Computed values

Q: What does r2SCAN give for migration of the fluorine interstitial in Ta₅N₆ in P6₃/mcm (highest TS for [001] diffusion, F coordination: 3 Ta + 6 N) (remark: the real crystal is probably full of vacancies, unlike this ideal one)?
A: The closest F-Ta contact is 1.91 angstrom, the closest F-N contact is 2.31 angstrom, the separation of the fluorine atom from the closest ideal F-neighboring tantalum lattice site is 1.68 angstrom and the jump length of F is 5.35 angstrom.